compound	space group	functional	remark	energy of mixing from ZnS and MgS in the P63mc structure [meV/atom]
MgZnS2	No. 8	DFT-PBE	doubtful: it includes the strain energy of another functional's geometry	6.730